Ni substituting for Al at the Σ3 (111)[1-10] symmetric tilt grain boundary in CsCl-type RuAl, substituting on the most compressed Al site, one solute atom per 0.62 nm² / DFT-r2SCAN (remark: not checked against measurements) / ΔE_seg from a substitutional site in bulk RuAl (negative = attractive): -0.32 eV